HISS gives CaPd4Ga6 [P-6m2, No. 187] a DOS within ~0.4 eV of E_F of 0.271 states/eV per atom. rVV10 predicts that Sc2RuNi [P4/mmm] has a DOS within ~0.4 eV of E_F of 0.450 states/eV per atom. EV93 predicts that a neutral magnesium vacancy defect (site 1 of 2) in Mg2ZrSnO6 [R3, No. 146] (cell size N_atoms = 40) has a calculated largest spacing between adjacent energy levels near the Fermi level of 4.170 eV and a calculated E_gap (HOMO-LUMO) of 0.021 eV. WC gives Al6AsP5 [R3, No. 146] an absorption edge at α = 10 μm⁻¹ of 3.093 eV, a power reflection coefficient at 589 nm of 29.91 %, a n at 589 nm of 3.414, a k at 589 nm of 0.000 and a k at 193 nm of 2.677. HISS gives a (001) film of Fe3Co4 (about 10 Å thick ({100} on the underlying cubic axes), with Pd for the outermost Co) a DOS within ~0.2 eV of E_F of 0.258 states/eV per atom, a near-E_F spin polarization of -24.21 % and a largest on-site spin moment of 3.553 μ_B. r2SCAN gives Sc4IrCuAuIn [P2/m, No. 10] an enthalpy of formation of -0.72 eV atom⁻¹. r2SCAN+SOC predicts that Ca2Pt4GaSi3 [P-4m2, No. 115] has a DOS within ~0.4 eV of E_F of 0.472 states/eV per atom. PBEsol predicts that the (11-20) face of K2SiH6 (potassium hexahydridosilicate) [P-3m1, No. 164] (thickness t = 10.6 Å) has a specific surface energy of 0.42 J/m².